r²SCAN predicts that AgCuPtO4 (C2/m) (at 600 K) has a lattice thermal conductivity within one 100 nm grain (a) of 1.8 W/(m K), a lattice thermal conductivity within one 100 nm grain (b) of 3.7 W/(m K) and a lattice thermal conductivity within one 100 nm grain (c) of 1.7 W/(m K). r²SCAN gives monoclinic Cu2SiS3 (at 300 K) a lattice thermal conductivity within one 100 nm grain (a) of 1.8 W/(m K), a lattice thermal conductivity within one 100 nm grain (b) of 1.6 W/(m K) and a lattice thermal conductivity within one 100 nm grain (c) of 2.3 W/(m K). r²SCAN gives monoclinic double perovskite Sr2HoNbO6 (at 600 K) a lattice thermal conductivity within one 100 nm grain (a) of 1.5 W/(m K), a lattice thermal conductivity within one 100 nm grain (b) of 1.5 W/(m K) and a lattice thermal conductivity within one 100 nm grain (c) of 1.5 W/(m K). r²SCAN predicts that open-framework Si (Si24) (Cmcm) (at 600 K) has a lattice thermal conductivity within one 100 nm grain (a) of 20 W/(m K), a lattice thermal conductivity within one 100 nm grain (b) of 8.3 W/(m K) and a lattice thermal conductivity within one 100 nm grain (c) of 11 W/(m K). r²SCAN gives Ir4Si5 (P21/m) (at 600 K) (remark: metallic, and in good metals electrons carry most of the heat; by r2SCAN, their part is 24 W/(m K) at 300 K; the lattice part leaves out scattering by electrons, so may be too high) a lattice thermal conductivity within one 100 nm grain (a) of 3.1 W/(m K), a lattice thermal conductivity within one 100 nm grain (b) of 2.7 W/(m K) and a lattice thermal conductivity within one 100 nm grain (c) of 2.8 W/(m K). r2SCAN+U gives MnV2TeO7 (P-1) (at 300 K) a lattice thermal conductivity within one 100 nm grain (a) of 4.2 W/(m K), a lattice thermal conductivity within one 100 nm grain (b) of 3.5 W/(m K) and a lattice thermal conductivity within one 100 nm grain (c) of 2.3 W/(m K). r²SCAN gives BaMo2O4(PO4)2 (P21/c) (at 300 K) a lattice thermal conductivity within one 100 nm grain (a) of 2.7 W/(m K), a lattice thermal conductivity within one 100 nm grain (b) of 1.5 W/(m K) and a lattice thermal conductivity within one 100 nm grain (c) of 1.4 W/(m K). r2SCAN+U gives Ba3Mn2V4O14F2 (C2/m) (at 600 K) a lattice thermal conductivity within one 100 nm grain (a) of 0.87 W/(m K), a lattice thermal conductivity within one 100 nm grain (b) of 1.4 W/(m K) and a lattice thermal conductivity within one 100 nm grain (c) of 0.93 W/(m K). r2SCAN+U gives Mn3TeO6 (R-3) (at 300 K) a lattice thermal conductivity within one 100 nm grain (a) of 2.9 W/(m K), a lattice thermal conductivity within one 100 nm grain (b) of 2.9 W/(m K) and a lattice thermal conductivity within one 100 nm grain (c) of 2.7 W/(m K). r2SCAN+U gives BiCoTeO6 (P-31c) (at 300 K) a lattice thermal conductivity within one 100 nm grain (a) of 6.5 W/(m K), a lattice thermal conductivity within one 100 nm grain (b) of 6.5 W/(m K) and a lattice thermal conductivity within one 100 nm grain (c) of 4.3 W/(m K). r2SCAN+rVV10 gives Na3InCl6 (P-31c) (at 300 K) a lattice thermal conductivity within one 100 nm grain (a) of 0.76 W/(m K), a lattice thermal conductivity within one 100 nm grain (b) of 0.76 W/(m K) and a lattice thermal conductivity within one 100 nm grain (c) of 0.85 W/(m K). r2SCAN+U gives ZnFeRhO4 (Imma) (at 600 K) a lattice thermal conductivity within one 100 nm grain (a) of 6.5 W/(m K), a lattice thermal conductivity within one 100 nm grain (b) of 7.8 W/(m K) and a lattice thermal conductivity within one 100 nm grain (c) of 5.4 W/(m K). r2SCAN+U gives Ca3FeRhO6 (R-3c) (at 600 K) a lattice thermal conductivity within one 100 nm grain (a) of 1.9 W/(m K), a lattice thermal conductivity within one 100 nm grain (b) of 1.9 W/(m K) and a lattice thermal conductivity within one 100 nm grain (c) of 3.3 W/(m K). r²SCAN predicts that Rb2GeSi3O9 (P63/m) (at 300 K) has a lattice thermal conductivity within one 100 nm grain (a) of 2.5 W/(m K), a lattice thermal conductivity within one 100 nm grain (b) of 2.5 W/(m K) and a lattice thermal conductivity within one 100 nm grain (c) of 4.2 W/(m K). r²SCAN predicts that K2PbO3 (Pnma) (at 300 K) has a lattice thermal conductivity within one 100 nm grain (a) of 2.1 W/(m K), a lattice thermal conductivity within one 100 nm grain (b) of 1.1 W/(m K) and a lattice thermal conductivity within one 100 nm grain (c) of 0.85 W/(m K). r2SCAN+U gives columbite-type NiV2O6 (Pbcn) (at 300 K) a lattice thermal conductivity within one 100 nm grain (a) of 3.7 W/(m K), a lattice thermal conductivity within one 100 nm grain (b) of 3.7 W/(m K) and a lattice thermal conductivity within one 100 nm grain (c) of 6.0 W/(m K).